With r2SCAN+rVV10, we obtain for Pt2SnS6 (space group P-3m1) a K0 of 45 GPa.
With r2SCAN, we obtain for orthorhombic VMn2Co3Ge2Si (space group Amm2) a K0 of 160 GPa.
Calculations on cubic Nb4Fe5Sb4 (space group P-43m) with r2SCAN yield a K0 of 160 GPa.
Calculations on monoclinic KNaLaAg(BO3)2 (space group P2_1/c) with r2SCAN yield a K0 of 63 GPa.
Calculations on cubic Nb3Ir4In2Sb3 (space group P-43m) with r2SCAN+rVV10 yield a K0 of 178 GPa.
With r2SCAN, we obtain for orthorhombic Ti5VGe12 (space group F222) a K0 of 126 GPa.
Calculations on monoclinic diphosphorus trisulfide (P2S3) (space group P2/c) with r2SCAN+rVV10 yield a K0 of 20 GPa.
Calculations on TiNb2C3 (space group I4/mmm) with r2SCAN yield a K0 of 296 GPa.
Calculations on triclinic Li2CuNi7TiO11 (space group P1) with r2SCAN yield a K0 of 180 GPa.
With r2SCAN+U, we obtain for monoclinic nickel(II) bromate (Ni(BrO3)2) (space group P2_1/c) a K0 of 28 GPa.
Calculations on hexagonal PtTe (space group P6_3mc) with r2SCAN+D4 yield a K0 of 55 GPa.
With r2SCAN, we obtain for CuBe2BS4 (space group P-42m) a K0 of 109 GPa.